r2SCAN predicts that a Zn atom (bonded to 4 O; 2.58 Å from the defect) at an O vacancy holding two H (charge +2; as one H on metal and a hydroxyl; the missing O was bonded to 2 Ga and 1 Zn; nearest metals Ga at 1.7 Å, Zn at 2.0 Å, Ga at 2.9 Å, Zn at 3.0 Å and Ga at 3.3 Å) in amorphous Ga-Zn-O with Ga:Zn = 1:5 (remark: not checked against measurements; a learned potential made the glass; without the cell's charged background, about 0.2 eV higher per unit of positive charge; with the core hole its sign may differ) has an initial-state contribution to the Zn 1s binding energy shift from the average over Zn atoms in the defect-free film of -0.22 eV and an initial-state Zn 1s core-level shift (CLS) from the same atom's binding energy in the pristine structure of 0.54 eV. r2SCAN gives a Zn atom (bonded to 4 O; 3.36 Å from the defect) at an O vacancy (charge +2; the missing O was bonded to 1 Ga and 3 Zn; nearest metals Zn at 2.1 Å, Ga at 2.3 Å, Zn at 2.5 Å, Zn at 2.7 Å and Zn at 2.9 Å) in amorphous Ga-Zn-O with Ga:Zn = 1:2 (remark: not checked against measurements; a learned potential made the glass; includes a lasting rearrangement of the glass; without the cell's charged background, about 0.2 eV higher per unit of positive charge; with the core hole its sign may differ) an initial-state contribution to the Zn 1s binding energy shift from the average over Zn atoms in the defect-free film of 0.46 eV and an initial-state Zn 1s core-level shift (CLS) from the same atom's binding energy in the pristine structure of 0.14 eV.